First-principles data

crystal & space group & functional & result & experimental value \\
\hline
Ta$_{2}$ReTe$_{3}$S$_{3}$ & Cm & r2SCAN+D3(BJ) & mass per unit volume 8.286 g/cm³; ⟨d$_{NN}$⟩ 2.525 angstrom; cell length a 14.10 angstrom; lattice constant b 3.450 angstrom; c-axis lattice parameter 9.565 angstrom; lattice angle β of the conventional cell 117.8 degrees & - \\
ordered Cu2SnSe0.5S0.5Te2 & Cm & r²SCAN & mass per unit volume 5.868 g/cm³; ⟨d$_{NN}$⟩ 2.455 angstrom; cell length a 7.217 angstrom; lattice constant b 12.66 angstrom; c-axis lattice parameter 7.215 angstrom; lattice angle β of the conventional cell 107.2 degrees & - \\
Li$_{3}$TaNb$_{2}$Co$_{3}$Al$_{3}$ & P1 & r²SCAN & mass per unit volume 6.640 g/cm³; ⟨d$_{NN}$⟩ 2.496 angstrom; cell length a 7.295 angstrom; lattice constant b 7.338 angstrom; c-axis lattice parameter 7.367 angstrom & - \\
SiF$_{4}$ (silicon tetrafluoride) & I$\bar{4}$3m & HSE06+D3 & mass per unit volume 2.163 g/cm³; ⟨d$_{NN}$⟩ 1.564 angstrom & density 2.12 g/cm³ (cubic) \\